First-principles data

crystal & space group & system & theory & remark & electron effective mass [electron masses] \\
\hline
In2Ga2SSe3 & P3m1 & +1% biaxial strain in the (0001) plane & PBE+D3(BJ) & - & 0.10 \\
ordered Mg$_{0.5}$Zn$_{0.5}$SnO$_3$ & R3 & -0.75% biaxial strain in the (0001) plane & PBE & - & 0.24 \\
Cu2InGaO4 & P2/m & - & r2SCAN & - & 0.50 \\
MgO$_4$SiZn & Imma & - & PBE+D3(BJ) & - & 0.33 \\
Ga$_5$InN$_6$ & P3m1 & +3% biaxial strain in the (0001) plane, other dimensions held & PBEsol & - & 0.10 \\
O$_5$STi & Pnma & -0.8% biaxial strain in the (001) plane & r2SCAN & doubtful & 1.11 \\
BInN$_2$ & P3m1 & - & LDA & - & 0.21 \\
BiS$_6$Sb$_3$ & - & 2D sheet & PBE & - & 0.54 \\
ordered Hf$_{0.5}$Ti$_{0.5}$O$_2$ & Pmn2$_1$ & +3.38% shear strain between [001] and [010] & LDA & - & 1.00 \\
TlSbO3 & R-3 & - & LAK & doubtful & 0.72 \\
monoclinic O$_4$WZn & - & -0.5% biaxial strain in the (001) plane & PBE & - & 1.40 \\
Ge$_2$SbScSe$_5$ & P3m1 & - & GLLB-SC & doubtful & 0.59 \\
P$_4$PdZn & Pc & -3% uniaxial strain along [001], other dimensions held & PBE & - & 0.29 \\
Cu$_3$NbS$_2$Se$_2$ & Cmm2 & - & r2SCAN & doubtful & 1.11 \\
ordered ZnSn$_{0.5}$Ge$_{0.5}$O$_3$ & R3 & +1.5% uniaxial strain along [0001] & PBEsol & - & 0.19 \\
CdSnO2 & P4/nmm & at 1 GPa & rev-vdW-DF2 & - & 0.57 \\
MgO$_3$Zn$_2$ & Cmc2$_1$ & -1.5% biaxial strain in the (001) plane & PBE & - & 0.23 \\
ordered NaTa$_{0.5}$Nb$_{0.5}$O$_3$ & R$\bar{3}$ & - & PBEsol & doubtful & 0.46 \\
OP$_2$Si$_2$ & Cmc2$_1$ & - & PBEsol+D3 & - & 0.48 \\
Ba$_3$O$_9$Ti$_2$Zr & P4mm & - & PBEsol+U & - & 0.69 \\
Hf$_2$N$_8$Si$_3$Zr & P1 & - & r2SCAN+D3(BJ)-ATM & - & 1.04 \\
Bi$_3$GeS$_7$Sb & P3m1 & - & WC & - & 0.22 \\
ordered Cd$_{0.2}$Hg$_{0.2}$Zn$_{0.6}$S & R3m & +1.6% biaxial strain in the (0001) plane, other dimensions held & PBEsol & - & 0.11 \\
O$_6$PbSr$_2$Ti & Fm$\bar{3}$m & - & LAK & - & 0.37 \\